We ran ωB97M-V//ωB97X-D3(BJ) on the gas-phase dissociative ionization e⁻ + MoO2Cl2(OH2) → MoOCl2(OH2) + O⁺ + 2 e⁻ (remark: not checked against measurements) and found that its thermochemical onset at 0 K is 19.09 eV. When the gas-phase dissociative electron attachment e⁻ + Ga(iPr)2 → Ga(iPr) + iPr⁻ is calculated with ωB97M-V//ωB97X-D3(BJ) (remark: not checked against measurements), the thermochemical onset at 0 K is 1.32 eV. When the gas-phase DEA reaction C3F3 + e⁻ → CFCCF⁻ + F (parent molecule: trifluoropropargyl radical) is calculated with r²SCAN-D4//ωB97X-D3(BJ) (remark: not checked against measurements), the thermochemical onset at 0 K is 3.14 eV. We ran ωB97M-V//ωB97X-D3(BJ) on the gas-phase dissociative ionization e⁻ + Hf(NMe2)3(OMe) → Hf(NMe2)3 + OCH3⁺ (rearranged) + 2 e⁻ (remark: not checked against measurements) and found that its thermochemical onset at 0 K is 12.47 eV. When the gas-phase dissociative ionization e⁻ + nBuNH2 → nPr⁺ (rearranged) + CH2NH2 + 2 e⁻ (parent molecule: butylamine) is calculated with r²SCAN-D4//ωB97X-D3(BJ), the thermochemical onset at 0 K is 10.30 eV. When the gas-phase dissociative ionization e⁻ + SiH2F(NsBu2) → SiH2F + NsBu2⁺ (rearranged) + 2 e⁻ is calculated with PBE0-D3(BJ)//ωB97X-D3(BJ) (remark: not checked against measurements), the thermochemical onset at 0 K is 8.49 eV. We ran ωB97M-V//ωB97X-D3(BJ) on the gas-phase dissociative ionization e⁻ + IrMeF → IrF⁺ + CH3 + 2 e⁻ (remark: not checked against measurements; a ground state's spin is unsure) and found that its thermochemical onset at 0 K is 12.09 eV. We ran PBE0-D3(BJ)//ωB97X-D3(BJ) on the gas-phase ion-pair formation e⁻ + Ir(allyl)(CO) → Ir(allyl)⁻ + CO⁺ + e⁻ (remark: not checked against measurements) and found that its thermochemical onset at 0 K is 16.00 eV. When the gas-phase dissociative electron attachment e⁻ + AsHPh → AsPh + H⁻ is calculated with B2GP-PLYP-D3(BJ)//ωB97X-D3(BJ) (remark: not checked against measurements), the thermochemical onset at 0 K is 2.30 eV. When the electron-induced fragmentation of a free SiF2(OSiH3) molecule into SiF2 + SiH3O⁺ + 2e⁻ with the ion in a rearranged structure is calculated with B2GP-PLYP-D3(BJ)//ωB97X-D3(BJ) (remark: not checked against measurements), the thermochemical onset at 0 K is 9.86 eV. When the gas-phase dissociative electron attachment e⁻ + PH(iPr) → PH + iPr⁻ is calculated with B2GP-PLYP-D3(BJ)//ωB97X-D3(BJ) (remark: not checked against measurements), the thermochemical onset at 0 K is 2.94 eV. When the gas-phase dissociative electron attachment e⁻ + Mo(NCMe) → Mo⁻ + MeCN (NCMe: acetonitrile) is calculated with CCSD(T)//ωB97X-D3(BJ) (remark: not checked against measurements), the thermochemical onset at 0 K is -0.10 eV.